{"formula": "vanadium disulfide (VS₂)", "sg": "P6₃mc", "xc": "r²SCAN+rVV10 shifted to the HSE06 gap", "calculated absorption onset relative to the band gap [eV]": 0.25, "energy at which direct absorption first reaches 10 per micrometre [eV]": 1.33, "direct contribution to the absorption coefficient at 589 nm [per μm]": 21, "η_max of an ideal 0.5 μm thick solar cell (direct transitions only) [%]": 17.1}
{"formula": "Tl₃Bi(PO₄)₂", "sg": "P3̄m1", "xc": "r²SCAN shifted to the HSE06 gap", "real part of the refractive index at 589 nm with the electric field perpendicular to c": 2.07, "n (E ∥ c, λ = 589 nm)": 2.05}